First-principles data

| crystal | space group | functional | remark | result | measured |
|---|---|---|---|---|---|
| SrCuCdF7 | P21/c | r²SCAN+U | without scattering by spins | κ$_{ph}$,a (300 K, r2SCAN+U BTE) 0.88 W/mK; lattice contribution to the thermal conductivity along b at room temperature (Peierls–Boltzmann equation, r2SCAN with a Hubbard U correction) 0.96 W/mK; κ$_{ph}$ ∥ c (300 K, BTE, r2SCAN with Hubbard U) 0.98 W/mK; r2SCAN+U Boltzmann-transport lattice thermal conductivity κ$_{l}$ along the highest-κ direction at room temperature 1.00 W/mK; orientation-averaged κ$_{ph}$ at room temperature with all elements monoisotopic (Boltzmann transport, r2SCAN with a Hubbard U correction) 0.94 W/mK | - |
| ilmenite-type sodium manganese trichloride | - | r²SCAN+U | without scattering by spins | κ$_{ph}$,a (300 K, r2SCAN+U BTE) 1.46 W/mK; lattice contribution to the thermal conductivity along b at room temperature (Peierls–Boltzmann equation, r2SCAN with a Hubbard U correction) 1.46 W/mK; κ$_{ph}$ ∥ c (300 K, BTE, r2SCAN with Hubbard U) 1.14 W/mK; r2SCAN+U Boltzmann-transport lattice thermal conductivity κ$_{l}$ along the highest-κ direction at room temperature 1.46 W/mK; orientation-averaged κ$_{ph}$ at room temperature with all elements monoisotopic (Boltzmann transport, r2SCAN with a Hubbard U correction) 1.36 W/mK | - |
| lithium tin oxide Li$_{4}$Sn$_{5}$O$_{12}$ | No. 15 | r²SCAN+U | - | κ$_{ph}$,a (300 K, r2SCAN+U BTE) 6.16 W/mK; lattice contribution to the thermal conductivity along b at room temperature (Peierls–Boltzmann equation, r2SCAN with a Hubbard U correction) 5.01 W/mK; κ$_{ph}$ ∥ c (300 K, BTE, r2SCAN with Hubbard U) 3.83 W/mK; r2SCAN+U Boltzmann-transport lattice thermal conductivity κ$_{l}$ along the highest-κ direction at room temperature 6.68 W/mK; Λ$_{50}$ (r2SCAN+U phonon BTE, 300 K) 36.6 nm; orientation-averaged κ$_{ph}$ at room temperature with all elements monoisotopic (Boltzmann transport, r2SCAN with a Hubbard U correction) 5.24 W/mK | - |
| ceria (CeO2) | Fm-3m | r²SCAN+U | - | κ$_{ph}$,a (300 K, r2SCAN+U BTE) 13.94 W/mK; lattice contribution to the thermal conductivity along b at room temperature (Peierls–Boltzmann equation, r2SCAN with a Hubbard U correction) 13.94 W/mK; κ$_{ph}$ ∥ c (300 K, BTE, r2SCAN with Hubbard U) 13.94 W/mK; r2SCAN+U Boltzmann-transport lattice thermal conductivity κ$_{l}$ along the highest-κ direction at room temperature 13.94 W/mK; Λ$_{50}$ (r2SCAN+U phonon BTE, 300 K) 9.2 nm; orientation-averaged κ$_{ph}$ at room temperature with all elements monoisotopic (Boltzmann transport, r2SCAN with a Hubbard U correction) 13.96 W/mK | thermal conductivity = 12.1 W/(m K) (ceramic, 99+% pure, density 7.0 g/cm3), thermal conductivity = 12.1 W/(m K) (typical insulator ceramic) |
| Na2MnO3 | C2/m | r²SCAN+U | without scattering by spins | κ$_{ph}$,a (300 K, r2SCAN+U BTE) 12.69 W/mK; lattice contribution to the thermal conductivity along b at room temperature (Peierls–Boltzmann equation, r2SCAN with a Hubbard U correction) 9.81 W/mK; κ$_{ph}$ ∥ c (300 K, BTE, r2SCAN with Hubbard U) 7.09 W/mK; r2SCAN+U Boltzmann-transport lattice thermal conductivity κ$_{l}$ along the highest-κ direction at room temperature 12.76 W/mK; orientation-averaged κ$_{ph}$ at room temperature with all elements monoisotopic (Boltzmann transport, r2SCAN with a Hubbard U correction) 9.80 W/mK | - |
| LiNi3O4 | C2/m | r²SCAN+U | without scattering by spins | κ$_{ph}$,a (300 K, r2SCAN+U BTE) 9.90 W/mK; lattice contribution to the thermal conductivity along b at room temperature (Peierls–Boltzmann equation, r2SCAN with a Hubbard U correction) 11.04 W/mK; κ$_{ph}$ ∥ c (300 K, BTE, r2SCAN with Hubbard U) 11.85 W/mK; r2SCAN+U Boltzmann-transport lattice thermal conductivity κ$_{l}$ along the highest-κ direction at room temperature 12.12 W/mK; orientation-averaged κ$_{ph}$ at room temperature with all elements monoisotopic (Boltzmann transport, r2SCAN with a Hubbard U correction) 10.98 W/mK | - |
| barium copper zinc fluoride BaCuZnF$_{7}$ | No. 14 | r²SCAN+U | without scattering by spins | κ$_{ph}$,a (300 K, r2SCAN+U BTE) 1.76 W/mK; lattice contribution to the thermal conductivity along b at room temperature (Peierls–Boltzmann equation, r2SCAN with a Hubbard U correction) 1.87 W/mK; κ$_{ph}$ ∥ c (300 K, BTE, r2SCAN with Hubbard U) 2.10 W/mK; r2SCAN+U Boltzmann-transport lattice thermal conductivity κ$_{l}$ along the highest-κ direction at room temperature 2.12 W/mK; orientation-averaged κ$_{ph}$ at room temperature with all elements monoisotopic (Boltzmann transport, r2SCAN with a Hubbard U correction) 1.92 W/mK | - |
| Co2P3O10 | P-1 | r²SCAN+U | without scattering by spins | κ$_{ph}$,a (300 K, r2SCAN+U BTE) 1.13 W/mK; lattice contribution to the thermal conductivity along b at room temperature (Peierls–Boltzmann equation, r2SCAN with a Hubbard U correction) 1.09 W/mK; κ$_{ph}$ ∥ c (300 K, BTE, r2SCAN with Hubbard U) 1.32 W/mK; r2SCAN+U Boltzmann-transport lattice thermal conductivity κ$_{l}$ along the highest-κ direction at room temperature 1.60 W/mK; orientation-averaged κ$_{ph}$ at room temperature with all elements monoisotopic (Boltzmann transport, r2SCAN with a Hubbard U correction) 1.25 W/mK | - |
| NiV$_{2}$O$_{6}$ (nickel(II) metavanadate) | No. 12 | r²SCAN+U | without scattering by spins | κ$_{ph}$,a (300 K, r2SCAN+U BTE) 4.94 W/mK; lattice contribution to the thermal conductivity along b at room temperature (Peierls–Boltzmann equation, r2SCAN with a Hubbard U correction) 6.65 W/mK; κ$_{ph}$ ∥ c (300 K, BTE, r2SCAN with Hubbard U) 4.27 W/mK; r2SCAN+U Boltzmann-transport lattice thermal conductivity κ$_{l}$ along the highest-κ direction at room temperature 6.65 W/mK; orientation-averaged κ$_{ph}$ at room temperature with all elements monoisotopic (Boltzmann transport, r2SCAN with a Hubbard U correction) 5.03 W/mK | - |
| Ca2NiTeO6 | P21/c | r²SCAN+U | without scattering by spins | κ$_{ph}$,a (300 K, r2SCAN+U BTE) 5.59 W/mK; lattice contribution to the thermal conductivity along b at room temperature (Peierls–Boltzmann equation, r2SCAN with a Hubbard U correction) 5.31 W/mK; κ$_{ph}$ ∥ c (300 K, BTE, r2SCAN with Hubbard U) 5.70 W/mK; r2SCAN+U Boltzmann-transport lattice thermal conductivity κ$_{l}$ along the highest-κ direction at room temperature 6.26 W/mK; orientation-averaged κ$_{ph}$ at room temperature with all elements monoisotopic (Boltzmann transport, r2SCAN with a Hubbard U correction) 5.72 W/mK | - |
| TiGe$_{2}$O$_{6}$ | No. 15 | r²SCAN+U | - | κ$_{ph}$,a (300 K, r2SCAN+U BTE) 2.46 W/mK; lattice contribution to the thermal conductivity along b at room temperature (Peierls–Boltzmann equation, r2SCAN with a Hubbard U correction) 2.53 W/mK; κ$_{ph}$ ∥ c (300 K, BTE, r2SCAN with Hubbard U) 4.45 W/mK; r2SCAN+U Boltzmann-transport lattice thermal conductivity κ$_{l}$ along the highest-κ direction at room temperature 4.45 W/mK; Λ$_{50}$ (r2SCAN+U phonon BTE, 300 K) 5.3 nm; orientation-averaged κ$_{ph}$ at room temperature with all elements monoisotopic (Boltzmann transport, r2SCAN with a Hubbard U correction) 3.10 W/mK | - |
| delafossite CuRhO$_{2}$ | - | r²SCAN+U | - | κ$_{ph}$,a (300 K, r2SCAN+U BTE) 72.91 W/mK; lattice contribution to the thermal conductivity along b at room temperature (Peierls–Boltzmann equation, r2SCAN with a Hubbard U correction) 72.91 W/mK; κ$_{ph}$ ∥ c (300 K, BTE, r2SCAN with Hubbard U) 64.20 W/mK; r2SCAN+U Boltzmann-transport lattice thermal conductivity κ$_{l}$ along the highest-κ direction at room temperature 72.91 W/mK; Λ$_{50}$ (r2SCAN+U phonon BTE, 300 K) 78.2 nm; orientation-averaged κ$_{ph}$ at room temperature with all elements monoisotopic (Boltzmann transport, r2SCAN with a Hubbard U correction) 71.71 W/mK | - |
| niobium vanadium oxide NbVO$_{4}$ | No. 12 | r²SCAN+U | without scattering by spins | κ$_{ph}$,a (300 K, r2SCAN+U BTE) 7.24 W/mK; lattice contribution to the thermal conductivity along b at room temperature (Peierls–Boltzmann equation, r2SCAN with a Hubbard U correction) 10.96 W/mK; κ$_{ph}$ ∥ c (300 K, BTE, r2SCAN with Hubbard U) 8.41 W/mK; r2SCAN+U Boltzmann-transport lattice thermal conductivity κ$_{l}$ along the highest-κ direction at room temperature 10.96 W/mK; orientation-averaged κ$_{ph}$ at room temperature with all elements monoisotopic (Boltzmann transport, r2SCAN with a Hubbard U correction) 8.79 W/mK | - |
| MgVO2 | R-3m | r²SCAN+U | without scattering by spins | κ$_{ph}$,a (300 K, r2SCAN+U BTE) 30.14 W/mK; lattice contribution to the thermal conductivity along b at room temperature (Peierls–Boltzmann equation, r2SCAN with a Hubbard U correction) 30.14 W/mK; κ$_{ph}$ ∥ c (300 K, BTE, r2SCAN with Hubbard U) 32.71 W/mK; r2SCAN+U Boltzmann-transport lattice thermal conductivity κ$_{l}$ along the highest-κ direction at room temperature 32.71 W/mK; orientation-averaged κ$_{ph}$ at room temperature with all elements monoisotopic (Boltzmann transport, r2SCAN with a Hubbard U correction) 32.83 W/mK | - |
| distorted infinite-layer CaFeO$_{2}$ | - | r²SCAN+U | without scattering by spins | κ$_{ph}$,a (300 K, r2SCAN+U BTE) 9.94 W/mK; lattice contribution to the thermal conductivity along b at room temperature (Peierls–Boltzmann equation, r2SCAN with a Hubbard U correction) 9.94 W/mK; κ$_{ph}$ ∥ c (300 K, BTE, r2SCAN with Hubbard U) 6.17 W/mK; r2SCAN+U Boltzmann-transport lattice thermal conductivity κ$_{l}$ along the highest-κ direction at room temperature 9.94 W/mK; orientation-averaged κ$_{ph}$ at room temperature with all elements monoisotopic (Boltzmann transport, r2SCAN with a Hubbard U correction) 8.74 W/mK | - |
| Ba2SrY2Cu2PtO10 | C2/m | r²SCAN+U | without scattering by spins | κ$_{ph}$,a (300 K, r2SCAN+U BTE) 3.71 W/mK; lattice contribution to the thermal conductivity along b at room temperature (Peierls–Boltzmann equation, r2SCAN with a Hubbard U correction) 4.40 W/mK; κ$_{ph}$ ∥ c (300 K, BTE, r2SCAN with Hubbard U) 3.80 W/mK; r2SCAN+U Boltzmann-transport lattice thermal conductivity κ$_{l}$ along the highest-κ direction at room temperature 4.40 W/mK; orientation-averaged κ$_{ph}$ at room temperature with all elements monoisotopic (Boltzmann transport, r2SCAN with a Hubbard U correction) 3.87 W/mK | - |
| Cr2GeSeO8 | Cmmm | r²SCAN+U | without scattering by spins | κ$_{ph}$,a (300 K, r2SCAN+U BTE) 35.00 W/mK; lattice contribution to the thermal conductivity along b at room temperature (Peierls–Boltzmann equation, r2SCAN with a Hubbard U correction) 22.60 W/mK; κ$_{ph}$ ∥ c (300 K, BTE, r2SCAN with Hubbard U) 42.94 W/mK; r2SCAN+U Boltzmann-transport lattice thermal conductivity κ$_{l}$ along the highest-κ direction at room temperature 42.94 W/mK; orientation-averaged κ$_{ph}$ at room temperature with all elements monoisotopic (Boltzmann transport, r2SCAN with a Hubbard U correction) 34.56 W/mK | - |
| gamma-tungstic oxide | - | r²SCAN+U | - | κ$_{ph}$,a (300 K, r2SCAN+U BTE) 10.31 W/mK; lattice contribution to the thermal conductivity along b at room temperature (Peierls–Boltzmann equation, r2SCAN with a Hubbard U correction) 6.18 W/mK; κ$_{ph}$ ∥ c (300 K, BTE, r2SCAN with Hubbard U) 7.66 W/mK; r2SCAN+U Boltzmann-transport lattice thermal conductivity κ$_{l}$ along the highest-κ direction at room temperature 10.31 W/mK; Λ$_{50}$ (r2SCAN+U phonon BTE, 300 K) 15.4 nm; orientation-averaged κ$_{ph}$ at room temperature with all elements monoisotopic (Boltzmann transport, r2SCAN with a Hubbard U correction) 7.35 W/mK | - |
| Mg3Cr2O7 | Cmc21 | r²SCAN+U | without scattering by spins | κ$_{ph}$,a (300 K, r2SCAN+U BTE) 4.73 W/mK; lattice contribution to the thermal conductivity along b at room temperature (Peierls–Boltzmann equation, r2SCAN with a Hubbard U correction) 5.54 W/mK; κ$_{ph}$ ∥ c (300 K, BTE, r2SCAN with Hubbard U) 5.46 W/mK; r2SCAN+U Boltzmann-transport lattice thermal conductivity κ$_{l}$ along the highest-κ direction at room temperature 5.54 W/mK; orientation-averaged κ$_{ph}$ at room temperature with all elements monoisotopic (Boltzmann transport, r2SCAN with a Hubbard U correction) 5.27 W/mK | - |
| BiNiO(AsO$_{4}$) | No. 2 | r²SCAN+U | without scattering by spins | κ$_{ph}$,a (300 K, r2SCAN+U BTE) 5.25 W/mK; lattice contribution to the thermal conductivity along b at room temperature (Peierls–Boltzmann equation, r2SCAN with a Hubbard U correction) 4.64 W/mK; κ$_{ph}$ ∥ c (300 K, BTE, r2SCAN with Hubbard U) 4.90 W/mK; r2SCAN+U Boltzmann-transport lattice thermal conductivity κ$_{l}$ along the highest-κ direction at room temperature 5.64 W/mK; orientation-averaged κ$_{ph}$ at room temperature with all elements monoisotopic (Boltzmann transport, r2SCAN with a Hubbard U correction) 4.91 W/mK | - |
| Ba$_{2}$Co(SeO$_{3}$)$_{3}$ | No. 2 | r²SCAN+U | without scattering by spins | κ$_{ph}$,a (300 K, r2SCAN+U BTE) 1.04 W/mK; lattice contribution to the thermal conductivity along b at room temperature (Peierls–Boltzmann equation, r2SCAN with a Hubbard U correction) 0.88 W/mK; κ$_{ph}$ ∥ c (300 K, BTE, r2SCAN with Hubbard U) 1.19 W/mK; r2SCAN+U Boltzmann-transport lattice thermal conductivity κ$_{l}$ along the highest-κ direction at room temperature 1.26 W/mK; orientation-averaged κ$_{ph}$ at room temperature with all elements monoisotopic (Boltzmann transport, r2SCAN with a Hubbard U correction) 1.06 W/mK | - |
| nickel titanium oxide Ni$_{15}$Ti$_{4}$O$_{24}$ | No. 164 | r²SCAN+U | without scattering by spins | κ$_{ph}$,a (300 K, r2SCAN+U BTE) 15.81 W/mK; lattice contribution to the thermal conductivity along b at room temperature (Peierls–Boltzmann equation, r2SCAN with a Hubbard U correction) 15.81 W/mK; κ$_{ph}$ ∥ c (300 K, BTE, r2SCAN with Hubbard U) 14.75 W/mK; r2SCAN+U Boltzmann-transport lattice thermal conductivity κ$_{l}$ along the highest-κ direction at room temperature 15.81 W/mK; orientation-averaged κ$_{ph}$ at room temperature with all elements monoisotopic (Boltzmann transport, r2SCAN with a Hubbard U correction) 15.83 W/mK | - |
| triclinic copper(II) tungstate | - | r²SCAN+U | without scattering by spins | κ$_{ph}$,a (300 K, r2SCAN+U BTE) 5.48 W/mK; lattice contribution to the thermal conductivity along b at room temperature (Peierls–Boltzmann equation, r2SCAN with a Hubbard U correction) 8.47 W/mK; κ$_{ph}$ ∥ c (300 K, BTE, r2SCAN with Hubbard U) 4.71 W/mK; r2SCAN+U Boltzmann-transport lattice thermal conductivity κ$_{l}$ along the highest-κ direction at room temperature 9.35 W/mK; orientation-averaged κ$_{ph}$ at room temperature with all elements monoisotopic (Boltzmann transport, r2SCAN with a Hubbard U correction) 6.47 W/mK | - |
| Cu5O2(AsO4)2 | P-1 | r²SCAN+U | without scattering by spins | κ$_{ph}$,a (300 K, r2SCAN+U BTE) 3.56 W/mK; lattice contribution to the thermal conductivity along b at room temperature (Peierls–Boltzmann equation, r2SCAN with a Hubbard U correction) 2.79 W/mK; κ$_{ph}$ ∥ c (300 K, BTE, r2SCAN with Hubbard U) 2.60 W/mK; r2SCAN+U Boltzmann-transport lattice thermal conductivity κ$_{l}$ along the highest-κ direction at room temperature 4.13 W/mK; orientation-averaged κ$_{ph}$ at room temperature with all elements monoisotopic (Boltzmann transport, r2SCAN with a Hubbard U correction) 2.85 W/mK | - |
| MnCrTi(PO$_{4}$)$_{3}$ | No. 161 | r²SCAN+U | without scattering by spins | κ$_{ph}$,a (300 K, r2SCAN+U BTE) 3.15 W/mK; lattice contribution to the thermal conductivity along b at room temperature (Peierls–Boltzmann equation, r2SCAN with a Hubbard U correction) 3.15 W/mK; κ$_{ph}$ ∥ c (300 K, BTE, r2SCAN with Hubbard U) 2.74 W/mK; r2SCAN+U Boltzmann-transport lattice thermal conductivity κ$_{l}$ along the highest-κ direction at room temperature 3.15 W/mK; orientation-averaged κ$_{ph}$ at room temperature with all elements monoisotopic (Boltzmann transport, r2SCAN with a Hubbard U correction) 3.02 W/mK | - |
| CrTiSbO$_{6}$ | No. 102 | r²SCAN+U | without scattering by spins | κ$_{ph}$,a (300 K, r2SCAN+U BTE) 20.93 W/mK; lattice contribution to the thermal conductivity along b at room temperature (Peierls–Boltzmann equation, r2SCAN with a Hubbard U correction) 20.93 W/mK; κ$_{ph}$ ∥ c (300 K, BTE, r2SCAN with Hubbard U) 23.51 W/mK; r2SCAN+U Boltzmann-transport lattice thermal conductivity κ$_{l}$ along the highest-κ direction at room temperature 23.51 W/mK; orientation-averaged κ$_{ph}$ at room temperature with all elements monoisotopic (Boltzmann transport, r2SCAN with a Hubbard U correction) 22.07 W/mK | - |
| V$_{2}$Si$_{4}$O$_{11}$ | No. 2 | r²SCAN+U | without scattering by spins | κ$_{ph}$,a (300 K, r2SCAN+U BTE) 3.50 W/mK; lattice contribution to the thermal conductivity along b at room temperature (Peierls–Boltzmann equation, r2SCAN with a Hubbard U correction) 2.71 W/mK; κ$_{ph}$ ∥ c (300 K, BTE, r2SCAN with Hubbard U) 3.20 W/mK; r2SCAN+U Boltzmann-transport lattice thermal conductivity κ$_{l}$ along the highest-κ direction at room temperature 3.59 W/mK; orientation-averaged κ$_{ph}$ at room temperature with all elements monoisotopic (Boltzmann transport, r2SCAN with a Hubbard U correction) 3.02 W/mK | - |
| KNiIO$_{6}$ (potassium nickel(IV) periodate) | No. 149 | r²SCAN+U | - | κ$_{ph}$,a (300 K, r2SCAN+U BTE) 12.90 W/mK; lattice contribution to the thermal conductivity along b at room temperature (Peierls–Boltzmann equation, r2SCAN with a Hubbard U correction) 12.90 W/mK; κ$_{ph}$ ∥ c (300 K, BTE, r2SCAN with Hubbard U) 1.57 W/mK; r2SCAN+U Boltzmann-transport lattice thermal conductivity κ$_{l}$ along the highest-κ direction at room temperature 12.90 W/mK; Λ$_{50}$ (r2SCAN+U phonon BTE, 300 K) 26.0 nm; orientation-averaged κ$_{ph}$ at room temperature with all elements monoisotopic (Boltzmann transport, r2SCAN with a Hubbard U correction) 9.24 W/mK | - |
| orthorhombic nickel orthoarsenate | - | r²SCAN+U | without scattering by spins | κ$_{ph}$,a (300 K, r2SCAN+U BTE) 14.87 W/mK; lattice contribution to the thermal conductivity along b at room temperature (Peierls–Boltzmann equation, r2SCAN with a Hubbard U correction) 13.02 W/mK; κ$_{ph}$ ∥ c (300 K, BTE, r2SCAN with Hubbard U) 16.63 W/mK; r2SCAN+U Boltzmann-transport lattice thermal conductivity κ$_{l}$ along the highest-κ direction at room temperature 16.63 W/mK; orientation-averaged κ$_{ph}$ at room temperature with all elements monoisotopic (Boltzmann transport, r2SCAN with a Hubbard U correction) 14.98 W/mK | - |
| magnesium nickel oxide MgNi$_{2}$O$_{4}$ | No. 141 | r²SCAN+U | without scattering by spins | κ$_{ph}$,a (300 K, r2SCAN+U BTE) 24.12 W/mK; lattice contribution to the thermal conductivity along b at room temperature (Peierls–Boltzmann equation, r2SCAN with a Hubbard U correction) 24.12 W/mK; κ$_{ph}$ ∥ c (300 K, BTE, r2SCAN with Hubbard U) 18.67 W/mK; r2SCAN+U Boltzmann-transport lattice thermal conductivity κ$_{l}$ along the highest-κ direction at room temperature 24.12 W/mK; orientation-averaged κ$_{ph}$ at room temperature with all elements monoisotopic (Boltzmann transport, r2SCAN with a Hubbard U correction) 22.73 W/mK | - |
| FeVMoO7 | P-1 | r²SCAN+U | without scattering by spins | κ$_{ph}$,a (300 K, r2SCAN+U BTE) 1.84 W/mK; lattice contribution to the thermal conductivity along b at room temperature (Peierls–Boltzmann equation, r2SCAN with a Hubbard U correction) 1.17 W/mK; κ$_{ph}$ ∥ c (300 K, BTE, r2SCAN with Hubbard U) 1.56 W/mK; r2SCAN+U Boltzmann-transport lattice thermal conductivity κ$_{l}$ along the highest-κ direction at room temperature 1.99 W/mK; orientation-averaged κ$_{ph}$ at room temperature with all elements monoisotopic (Boltzmann transport, r2SCAN with a Hubbard U correction) 1.53 W/mK | - |
| double perovskite yttrium nickel manganite | - | r²SCAN+U | without scattering by spins | κ$_{ph}$,a (300 K, r2SCAN+U BTE) 7.60 W/mK; lattice contribution to the thermal conductivity along b at room temperature (Peierls–Boltzmann equation, r2SCAN with a Hubbard U correction) 7.15 W/mK; κ$_{ph}$ ∥ c (300 K, BTE, r2SCAN with Hubbard U) 7.84 W/mK; r2SCAN+U Boltzmann-transport lattice thermal conductivity κ$_{l}$ along the highest-κ direction at room temperature 8.23 W/mK; orientation-averaged κ$_{ph}$ at room temperature with all elements monoisotopic (Boltzmann transport, r2SCAN with a Hubbard U correction) 7.67 W/mK | - |